Calculated properties

1. AuMnHf2 (space group P4/mmm): r2SCAN Hf-site Vzz 2.62 ×10²¹ V/m², magnitude of CQ(Hf) 214 MHz, highest ν_NQR(Hf) 45.8 MHz
2. Zn3AuAg (space group Cmcm): r2SCAN Au-site Vzz -16.8 ×10²¹ V/m², quadrupole asymmetry parameter for gold 0.57, magnitude of CQ(Au) 222 MHz, highest ν_NQR(Au) 117 MHz
3. AuCuTi4N2 (space group P-6m2): r2SCAN Au-site Vzz -34.6 ×10²¹ V/m², quadrupole asymmetry parameter for gold 0.00
4. Au2Pd5Mo (space group I4/mmm): r2SCAN Au-site Vzz 1.96 ×10²¹ V/m², quadrupole asymmetry parameter for gold 0.16
5. Ir2Mg3La4 (space group P2/m): r2SCAN Ir-site Vzz 26.2 ×10²¹ V/m², quadrupole asymmetry parameter for iridium 0.82, magnitude of CQ(Ir) 518 MHz, highest ν_NQR(Ir) 287 MHz
6. PtV2C (space group R-3m): r2SCAN Pt-site Vzz -1.41 ×10²¹ V/m², quadrupole asymmetry parameter for platinum 0.00
7. PtSc2Y (space group Cmcm): r2SCAN Pt-site Vzz -2.57 ×10²¹ V/m², quadrupole asymmetry parameter for platinum 0.53
8. Sn3AuLa2 (space group Fmmm): r2SCAN Au-site Vzz 8.33 ×10²¹ V/m², quadrupole asymmetry parameter for gold 0.34, magnitude of CQ(Au) 110 MHz, highest ν_NQR(Au) 56.1 MHz